DFT results

At the r2SCAN meta-GGA level, an O vacancy near the interface of SiO2 on Si(110) (0.2 Å into the amorphous SiO2 from interface 1, at a site bonded to 2 Si) (remark: one site in one model; one charge is only metastable; not converged with the cell's size; the same calculation in HSE06 missed its lab check) shows an energy of the +2/+1 charge transition level above the valence-band maximum of silicon of -0.16 eV and an energy of the +2/0 charge transition level above the valence-band maximum of silicon of -0.95 eV. According to HSE06 hybrid DFT, interstitial H near the interface of HfO2/SiO2 on Si(110) (2.7 Å into the amorphous SiO2 from interface 3, the second interface of SiO2 with HfO2, bonded to 1 O at charge +1, bonded to 1 Hf at charge -1) (remark: one site in one model; one charge is only metastable; its depth differs with its charge; this method missed its lab check) has an energy of the 0/-1 charge transition level above the valence-band maximum of silicon of -0.02 eV, a (0/-1) charge transition level below the CBM of Si of 1.14 eV, a (0/-1) charge transition level above the a-HfO2 VBM of 2.57 eV, a thermodynamic transition level (0/-1), energy below the conduction band minimum of amorphous HfO2 of 2.98 eV, a (0/-1) charge transition level above the a-SiO2 VBM of 3.40 eV and a thermodynamic transition level (0/-1), energy below the conduction band minimum of amorphous SiO2 of 4.07 eV. At the HISS level, the sulfur–nitrogen-vacancy complex in the vicinity of the Si(001)–Si3N4 interface (z = 0.1 Å into Si, with z = 0 at interface 1) (remark: one site in one model; one charge is only metastable; the same calculation in HSE06 missed its lab check) shows an energy of the +1/0 charge transition level above the valence-band maximum of silicon of 1.54 eV and an energy of the 0/-1 charge transition level above the valence-band maximum of silicon of 1.69 eV. According to HSE06 hybrid DFT, the hydrogen–oxygen-vacancy complex in the vicinity of the Si(001)–HfO2 interface (0.3 Å into the amorphous HfO2 from interface 1, the upper (001) face of Si against HfO2) (remark: one site in one model; the passivant doesn't stay bonded at the defect; includes a wider rearrangement of the stack; its depth differs with its charge; this method missed its lab check) has an energy of the +3/+1 charge transition level above the valence-band maximum of silicon of 0.83 eV. According to TASK, missing O atom near the interface of a Si4O5N2 film on Si(001) (at a depth of 2.7 Å in amorphous Si4O5N2 from interface 2, 2-fold coordinated by Si) (remark: one site in one model; one charge is only metastable; a lower state of another sort isn't counted; the same calculation in HSE06 missed its lab check) has an energy of the +2/+1 charge transition level above the valence-band maximum of silicon of -0.81 eV and an energy of the +2/0 charge transition level above the valence-band maximum of silicon of -0.93 eV.